Task: estimate the r2SCAN result for lithium metaperiodate in P2<sub>1</sub>/c.
Answer: computed VBM–CBM gap 1.75 eV

Task: estimate the r2SCANh result for CsAuO2 in Immm.
Answer: computed VBM–CBM gap 2.87 eV

Task: estimate the r2SCAN result for CaCo2B2 in Pnma.
Answer: computed VBM–CBM gap 0.00 eV

Q: What does r2SCAN give for CsCu<sub>2</sub>H<sub>3</sub> in Cmcm?
A: The computed VBM–CBM gap is 1.82 eV.

Task: estimate the HSE06 result for CsBeF3 in Pnma.
Answer: computed VBM–CBM gap 8.92 eV

Q: What does HSE06 give for NbO<sub>5</sub>V in P4/n?
A: The computed VBM–CBM gap is 3.23 eV.

Task: estimate the HSE06+D3 result for LiN<sub>2</sub>NaTh in P-3m1.
Answer: computed VBM–CBM gap 3.19 eV

Task: estimate the r2SCAN result for CuHgF4 in I4/mcm.
Answer: computed VBM–CBM gap 1.78 eV

Q: What does r2SCAN+rVV10 give for B<sub>4</sub>Bi<sub>2</sub>O<sub>9</sub> in C2?
A: The computed VBM–CBM gap is 4.47 eV.

Task: estimate the r2SCAN+rVV10 result for C<sub>3</sub>Cl<sub>6</sub> in Cm.
Answer: computed VBM–CBM gap 4.05 eV

Q: What does HSE06 give for N<sub>2</sub>NaP in R-3m?
A: The computed VBM–CBM gap is 4.95 eV.

Task: estimate the r2SCAN result for Ni2MnAl in Fm-3m.
Answer: computed VBM–CBM gap 0.00 eV